| crystal | case | theory | remark | min. Cl-Cu interatomic distance, d_min [Å] | net atomic charge of the Cl solute from Bader analysis [e] | normal expansion relative to the clean grain boundary [Å] |
|---|---|---|---|---|---|---|
| Cl impurity at the fcc Cu Σ9 (114)[1-10] symmetric tilt GB | occupying Cu lattice sites, 0.92 solutes per nm² | r²SCAN | a lower structure may exist | 2.61 | -0.59 | 0.09 |